compound  symmetry  system  functional  hole deformation potential [eV]
digallium pentatelluride  Pnnm, #58  -  strained cells' levels (r2SCAN, without spin-orbit coupling)  1.8
KBa3Ce3PaAs8  R-3m  temperature: 600, bands: hse06, carriers: holes, doping: 19  strained cells' levels (r2SCAN, without spin-orbit coupling)  1.7
MgNaSb  P4/nmm, #129  temperature: 900, bands: hse06, carriers: holes, doping: 19  strained cells' levels (r2SCAN, without spin-orbit coupling)  3.2
AgScSe<sub>2</sub>  R3m, #160  temperature: 300, bands: hse06, carriers: holes, doping: 19  strained cells' levels (r2SCAN, without spin-orbit coupling)  2.1